Computed values

crystal & space group & theory & result \\
\hline
AuBiPd$_6$ & P4/mmm, no. 123 & r2SCAN & average QTAIM atomic volume of Pd 15.8 Å^3; average QTAIM atomic volume of Au 17.8 Å^3; average QTAIM atomic volume of Bi 18.0 Å^3 \\
NaS$_3$TlU & P2$_1$/m, no. 11 & r2SCAN+rVV10 & average Na Bader charge 0.87 e; average Tl Bader charge 0.56 e; average U Bader charge 2.09 e; average S Bader charge -1.17 e \\
BaBi2Sb & C2/m & r2SCAN+rVV10 & lightness (L*) 78; CIELAB red-green coordinate a* 2; b* value -2; C* (CIELAB color) 3 \\
PtAg8Au2 & Immm & r2SCAN & real permittivity ε′ at 633 nm -12; ε$_2$ at 633 nm 9.5 \\
Al$_3$CuHf$_2$ & P6$_3$/mmc, no. 194 & r2SCAN & ρ × λ (worst axis) 22.2 ×10⁻¹⁶ Ω m²; spin polarisation of the current -29 % \\
Ca$_3$InIr & Fmmm, no. 69 & r2SCAN & ε″ (interband, 0.5 eV) 49; ε″ (interband, 0.75 eV) 25; ε″ (interband, 1 eV) 19; ε″ (interband, 1.25 eV) 20; ε″ (interband, 1.5 eV) 22; ε″ (interband, 2 eV) 13 \\
metatelluric acid (H$_2$TeO$_4$) & Pc, no. 7 & HSE06 & computed minimum direct energy gap 3.81 eV; computed fundamental gap including spin–orbit effects 3.82 eV; computed direct gap E$_g$,dir with spin-orbit coupling included 3.82 eV \\
InLi$_2$Te$_4$Tl & I$\bar{4}$, no. 82 & r2SCAN + SOC & spin-orbit split-off energy 0.84 eV; valence-band spin splitting Δ$_v$ 0.00 meV; VB spin-splitting coefficient α 0.10 eV Å; spin-orbit-induced spin splitting in the conduction band 11 meV; spin-splitting parameter α of the conduction band 0.38 eV Å \\
AuBa$_2$Ge & P2$_1$/m, no. 11 & r2SCAN & reflectivity at 450 nm 37 %; reflectivity at 550 nm 41 %; reflectivity at 633 nm 40 %; reflectivity at 650 nm 41 % \\
F$_6$PtTi & C2/m, no. 12 & r2SCAN+rVV10 & average Pt Bader charge 1.25 e; average Ti Bader charge 2.52 e; average F Bader charge -0.63 e \\
Mg$_2$Pd$_9$Sn & I4mm, no. 107 & r2SCAN & reflectivity at 450 nm 57 %; reflectivity at 550 nm 60 %; reflectivity at 633 nm 65 %; reflectivity at 650 nm 66 % \\
VNi6Pt5 & Immm & r2SCAN & partial DOS of V 3d states at E$_F$ per eV and V atom 1.06; partial DOS of Ni 3d states at E$_F$ per eV and Ni atom 1.13; partial DOS of Pt 5d states at E$_F$ per eV and Pt atom 0.61 \\
AlB$_3$Co$_{10}$ & Fm$\bar{3}$m, no. 225 & r2SCAN & saturation magnetization 1.06 T; spin polarization at E$_F$ -68 % \\
CaF$_6$Mg$_2$ & C2/m, no. 12 & r2SCAN & NN Mg–F separation 1.94 Å; NN Ca–F separation 2.26 Å \\
Ba$_3$OTe$_2$ & Pnma, no. 62 & r2SCAN+rVV10 & bulk modulus divided by modulus of rigidity 1.77; longitudinal speed of sound 3.28 km/s; shear sound velocity 1.86 km/s; Debye velocity 2.07 km/s; θ$_D$ 186 K; κ$_L$,min 0.35 W/(m K) \\
Sc4HfPt5 & P4/mmm & r2SCAN & C$_{11}$ 189 GPa; C$_{12}$ 125 GPa; C$_{13}$ 125 GPa; C$_{33}$ 189 GPa; C$_{44}$ 51.1 GPa; C$_{66}$ 53.6 GPa \\